DFT results

Task: estimate the r²SCAN+rVV10 result for acetylacetone (enol) adsorbed on bare monoclinic HfO2(-111) (coverage 0.76 per nm², intact) (remark: at best metastable, as a reacted form is lower in r2SCAN+rVV10).
Answer: net Bader charge of the adsorbate -0.10 e and shift in the local vacuum level above the surface upon adsorption -0.48 eV